ωB97M-V/SMD//B3LYP-D4 with no outer waters run on the aqueous conversion of [Sc(H3SiO4)(H2O)5]²⁺ (octahedral, singlet, ligand bound by 1 O, protonated at O ×3) to [Sc(H3SiO4)(H2O)7]²⁺ (dodecahedral, singlet, ligand bound by 1 O, protonated at O ×3), balanced by liquid water; ligand, in any protonation state: silicate (remark: not checked against measurements) finished: standard Gibbs energy difference (products − reactants) at 25 °C = 30.1 kJ/mol
ωB97M-V/SMD//B3LYP-D4 with no outer waters run on the aqueous conversion of [Co(C2H3O2)2(H2O)4] (octahedral, quartet, ligand bound by 2 carboxyl O) to [Co(C2H3O2)2(H2O)3] (octahedral, quartet, ligand bound by 3 carboxyl O), balanced by liquid water; ligand, in any protonation state: acetate (remark: not checked against measurements) finished: standard Gibbs energy difference (products − reactants) at 25 °C = -5.1 kJ/mol
r2SCAN-D4/SMD//B3LYP-D4 with no outer waters run on aqueous conversion of [In(H2O)6]³⁺ (octahedral, singlet) to [In(H2O)7]³⁺ (capped trigonal prismatic, singlet), H₂O(l) used to balance the equation (remark: not checked against measurements) finished: standard Gibbs energy difference (products − reactants) at 25 °C = 11.4 kJ/mol
PBE0-D3(BJ)/SMD//B3LYP-D4 with no outer waters run on aqueous conversion of C5H2F6O2 (singlet, closed by a hydrogen bond from an acidic OH to another of its oxygens, protonated at carbonyl O) to C5H2F6O2 (singlet, protonated at C), ligand, in any protonation state: hexafluoroacetylacetonate (remark: not checked against measurements) finished: standard Gibbs energy difference (products − reactants) at 25 °C = 18.6 kJ/mol
LC-ωPBE-D3(BJ)/SMD//B3LYP-D4 with no outer waters run on the aqueous conversion of [Zn(C2O4)(H2O)4] (octahedral, singlet, ligand bound by 2 carboxyl O) to [Zn(C2O4)(H2O)3] (trigonal bipyramidal, singlet, ligand bound by 2 carboxyl O), balanced by liquid water; ligand, in any protonation state: oxalate (remark: not checked against measurements) finished: standard Gibbs energy difference (products − reactants) at 25 °C = -4.3 kJ/mol
ωB97M-V/SMD//B3LYP-D4 with 12 explicit outer waters and a learned potential's vibrations run on aqueous conversion of [Ba(C3H2O4)(H2O)6] (dodecahedral, singlet, ligand bound by 2 carboxyl O) to [Ba(C3H2O4)(H2O)7] (square antiprismatic, singlet, ligand bound by 1 carboxyl O), balanced by liquid water; ligand, in any protonation state: malonate (remark: not checked against measurements; unsure by about 10 kJ/mol) finished: standard Gibbs energy difference (products − reactants) at 25 °C = 18.0 kJ/mol
ωB97M-V/SMD//B3LYP-D4 with no outer waters run on aqueous conversion of [CuF(H2O)5]⁺ (octahedral, doublet) to [CuF(H2O)4]⁺ (square pyramidal, doublet), H₂O(l) used to balance the equation (remark: not checked against measurements) finished: standard Gibbs energy difference (products − reactants) at 25 °C = 1.8 kJ/mol
r2SCAN-D4/SMD//B3LYP-D4 with no outer waters run on aqueous conversion of [Ba(C2H6O7P2)(H2O)6] (distorted capped square antiprismatic, singlet, ligand bound by 1 alcohol OH and 2 phosphoryl O, protonated at coordinated alcohol O and phosphoryl O ×2) to [Ba(C2H6O7P2)(H2O)7] (capped square antiprismatic, singlet, ligand bound by 2 phosphoryl O, protonated at alcohol O and phosphoryl O ×2), balanced by liquid water; ligand, in any protonation state: 1-hydroxyethane-1,1-diphosphonate (remark: not checked against measurements) finished: standard Gibbs energy difference (products − reactants) at 25 °C = 15.1 kJ/mol